## Ti11PbAl4O2 [No. 6], two dopants in close proximity
DFT (r2SCAN) results
interaction energy of the pair (negative for attraction): -0.131 eV

## TlPb5Sn2S4Se4 [No. 1], two dopants in close proximity
PET-OMat-S (machine-learned potential) results
interaction energy of the pair (negative for attraction): 0.257 eV

## Ga7SeN8 [No. 8], two dopants in close proximity
DFT (r2SCAN) results
interaction energy of the pair (negative for attraction): -1.126 eV

## W8Ge2GaSi13 [No. 107], two dopants in close proximity
PET-OMat-S (machine-learned potential) results
interaction energy of the pair (negative for attraction): 0.082 eV

## Ca2In4O7N [No. 1], middle pair
SOGGA11 results
remark: doubtful: it includes the strain energy of another functional's geometry
interaction energy of the pair (negative for attraction): -0.010 eV

## Gd6AsO8 [P3], middle pair
DFT (r2SCAN) results
remark: doubtful: the cells may differ in a second way, such as a distortion that only some of them made, so their differences needn't come from the stated change
interaction energy of the pair (negative for attraction): -3.741 eV

## La6Ag6BiSb5 [No. 36], far configuration
DFT (r2SCAN) results
interaction energy of the pair (negative for attraction): -0.003 eV

## Co9PdB4P2 [No. 12], far configuration
hybrid DFT (HSE06) results
remark: doubtful: it includes the strain energy of another functional's geometry
interaction energy of the pair (negative for attraction): 0.443 eV

## Na3Sr3La3O2F16 [No. 1], middle pair
HISS results
remark: doubtful: it includes the strain energy of another functional's geometry
interaction energy of the pair (negative for attraction): 0.004 eV

## Nb12Al13Co [No. 8], two dopants in close proximity
BEEF-vdW results
remark: doubtful: it includes the strain energy of another functional's geometry
interaction energy of the pair (negative for attraction): 0.924 eV

## Bi3Sb9Se10Cl2Te6 [No. 1], far configuration
MACE-MPA-0+D3(BJ) (machine-learned potential) results
interaction energy of the pair (negative for attraction): 0.190 eV

## Ta4SbS7 [No. 12], two dopants in close proximity
MS1 results
remark: doubtful: it includes the strain energy of another functional's geometry
interaction energy of the pair (negative for attraction): -0.520 eV

## Ga7CuTe9 [No. 1], far configuration
hybrid DFT (HSE06) results
remark: doubtful: it includes the strain energy of another functional's geometry
interaction energy of the pair (negative for attraction): -3.517 eV

## ReSi5N8 [P1], far pair
WC results
remark: doubtful: it includes the strain energy of another functional's geometry
interaction energy of the pair (negative for attraction): 0.331 eV

## Sr2NiPt5Ga8 [No. 74], far configuration
rev-vdW-DF2 results
remark: doubtful: it includes the strain energy of another functional's geometry
interaction energy of the pair (negative for attraction): -0.023 eV

## ZnAg5Nb2S8 [No. 1], two dopants in close proximity
DFT (LDA) results
remark: doubtful: it includes the strain energy of another functional's geometry
interaction energy of the pair (negative for attraction): 0.162 eV

## Ba2Pd4SbS7 [No. 1], far configuration
optB86b-vdW results
remark: doubtful: it includes the strain energy of another functional's geometry
interaction energy of the pair (negative for attraction): -1.161 eV

## Ti8Al7Ge [No. 69], middle pair
DFT (LDA) results
remark: doubtful: it includes the strain energy of another functional's geometry
interaction energy of the pair (negative for attraction): 0.042 eV

## Al2In13Ga9Se24 [No. 157], two dopants in close proximity
r2SCAN+D4 results
interaction energy of the pair (negative for attraction): 0.224 eV

## Cu10In5B5As2S18 [No. 1], two dopants in close proximity
DFT (r2SCAN) results
interaction energy of the pair (negative for attraction): -0.069 eV

## NaTi7Al4N4 [No. 164], middle pair
hybrid DFT (HSE06) results
remark: doubtful: it includes the strain energy of another functional's geometry
interaction energy of the pair (negative for attraction): 0.522 eV

## Rb2Sr4Bi2O9F [No. 1], two dopants in close proximity
DFT (r2SCAN) results
remark: doubtful: the cells may differ in a second way, such as a distortion that only some of them made, so their differences needn't come from the stated change
interaction energy of the pair (negative for attraction): -2.043 eV

## Hf2Pd2Te7Cl [C2/m], close pair
hybrid DFT (HSE06) results
remark: doubtful: it includes the strain energy of another functional's geometry
interaction energy of the pair (negative for attraction): -0.151 eV

## Ta15Sc2Nb13C15 [No. 8], far configuration
DFT-PBEsol results
remark: doubtful: the reference from which the result counts may be unsound
interaction energy of the pair (negative for attraction): -0.079 eV